First-principles data

compound & space group & functional & cell volume per atom [A^3/atom] \\
\hline
Cs$_2$Sr$_2$PBi & P4mm, tetragonal & SevenNet-l3i5 (machine-learned potential) & 46.2 \\
AlNiCo$_2$ & P4/mmm, tetragonal & DFT (PBEsol) & 11.0 \\